Relaxed structures from a DFT study of F on O's site next to Y on Hf's site in HfZrO4 (Pc)

They can include metastable forms and reference structures, such as a clean host or a free molecule. Learned potentials proposed many of the starting structures, and made any amorphous part.

A periodic cell (FHf23O95YZr24, charge -2), relaxed in r2SCAN:
144
Lattice="-5.2808 -10.1022 5.078 -5.2348 5.0511 -10.1561 5.2962 -5.0511 -10.1561" pbc="T T T"
Zr -0.115 -1.147 -17.85
O -1.446 -4.927 -16.514
O -1.353 0.277 -16.526
O -0.761 -2.101 -16.21
Hf -2.388 -1.163 -15.327
Hf -2.428 -6.225 -15.185
Y 0.086 -3.801 -15.205
O -3.81 -5.206 -13.962
O -3.843 -0.255 -14.011
O -1.253 0.203 -13.997
O -1.198 -5 -13.885
O -1.593 -2.443 -13.84
O -4.543 -7.919 -13.431
O -1.907 -7.28 -13.401
O -4.48 -2.856 -13.399
F 0.779 -2.85 -13.169
Zr -2.755 -8.937 -12.691
Zr -5.359 -6.206 -12.689
Zr -0.119 -6.247 -12.672
Zr -2.773 1.088 -12.689
Zr 2.617 -3.91 -12.638
Zr -2.711 -3.715 -12.62
Zr -0.389 -1.106 -12.563
O -4.024 -10.276 -11.451
O -1.374 -9.907 -11.412
O -3.99 -5.24 -11.403
O 1.273 -5.237 -11.404
O 3.93 -4.88 -11.421
O -1.348 -4.835 -11.372
O -4.055 -0.141 -11.402
O -1.277 0.411 -11.319
O -3.325 -7.911 -10.854
O -5.937 -2.189 -10.866
O -3.332 2.213 -10.872
O -5.928 -7.217 -10.842
O -0.698 -7.241 -10.848
O 1.988 -2.904 -10.796
O -0.659 -2.187 -10.791
O -3.323 -2.912 -10.74
Hf -2.444 -11.273 -10.17
Hf -5.06 -8.936 -10.161
Hf 0.196 -8.939 -10.161
Hf 2.824 -6.236 -10.182
Hf -2.424 -1.142 -10.233
Hf -2.437 -6.212 -10.15
Hf -5.063 -3.889 -10.13
Hf 0.215 -3.898 -10.124
Hf -5.07 1.192 -10.141
O -3.838 -10.294 -8.934
O -1.185 -9.921 -8.885
O -3.822 -5.258 -8.872
O 1.443 -5.253 -8.895
O -6.449 -4.874 -8.873
O -1.183 -4.875 -8.866
O 4.06 -4.831 -8.932
O -3.836 -0.182 -8.91
O -6.452 0.191 -8.888
O -1.184 0.19 -8.862
O 0.695 -7.945 -8.36
O 3.327 -7.233 -8.436
O -7.186 -2.178 -8.356
O -4.539 2.187 -8.366
O -1.957 -12.281 -8.339
O -4.572 -7.962 -8.319
O -7.183 -7.234 -8.312
O -1.936 -7.234 -8.325
O -4.581 -2.907 -8.284
O 0.703 -2.887 -8.309
O -1.924 -2.17 -8.321
Zr -0.139 -11.282 -7.618
Zr -2.797 -8.962 -7.63
Zr 2.493 -8.915 -7.627
Zr -5.41 -6.255 -7.595
Zr -0.146 -6.257 -7.609
Zr -8.025 -3.87 -7.619
Zr -2.773 -3.85 -7.609
Zr 2.494 -3.84 -7.644
Zr -5.394 -1.177 -7.596
Zr -0.164 -1.179 -7.605
Zr -2.788 1.164 -7.605
O -9.286 -5.234 -6.351
O 1.247 -5.224 -6.373
O -3.977 -0.251 -6.361
O -4.009 -10.306 -6.329
O 1.206 -10.29 -6.336
O -1.392 -9.907 -6.333
O -4.017 -5.237 -6.33
O -6.662 -4.85 -6.333
O -1.388 -4.863 -6.333
O -1.38 0.211 -6.312
O 1.885 -7.887 -5.86
O -0.718 -12.3 -5.81
O -3.322 -7.907 -5.79
O -0.7 -7.228 -5.764
O -8.604 -2.853 -5.796
O 1.929 -2.859 -5.786
O -5.968 -2.197 -5.771
O -0.711 -2.179 -5.768
O -3.309 2.238 -5.816
O -5.912 -7.166 -5.714
O -3.318 -2.879 -5.746
Hf 0.211 -13.965 -5.094
Hf -2.457 -11.267 -5.083
Hf 0.203 -8.931 -5.073
Hf -7.694 -6.243 -5.079
Hf -2.446 -6.217 -5.083
Hf -5.081 -3.88 -5.081
Hf 0.19 -3.884 -5.1
Hf -2.469 -1.147 -5.065
Hf -5.033 -8.909 -5.045
O -3.825 -10.29 -3.8
O -1.194 -9.892 -3.806
O -3.833 -5.254 -3.806
O -9.083 -5.216 -3.847
O -6.455 -4.862 -3.803
O -1.213 -4.844 -3.816
O -1.157 0.177 -3.802
O -3.775 -0.136 -3.749
O -1.921 -7.218 -3.254
O -4.564 -2.883 -3.268
O 0.703 -2.917 -3.284
O -1.931 -12.234 -3.242
O -4.547 -7.937 -3.21
O -7.196 -7.219 -3.247
O -1.935 -2.158 -3.235
Zr -0.112 -1.218 -2.552
Zr -2.769 -8.93 -2.517
Zr -5.42 -6.236 -2.535
Zr -0.155 -6.217 -2.549
Zr -2.787 -3.869 -2.55
O -4.032 -10.293 -1.256
O -4.038 -5.243 -1.258
O -1.419 -4.86 -1.261
O -1.395 -9.913 -1.245
O -3.33 -7.921 -0.689
O -5.952 -7.221 -0.684
O -3.375 -2.861 -0.732
O -0.723 -2.186 -0.73
Hf -2.44 -11.303 0.023
Hf -5.082 -8.928 -0.005
Hf -2.445 -6.228 0.001
O -3.831 -10.294 1.263
O -3.846 -5.246 1.262
O -4.594 -7.939 1.828
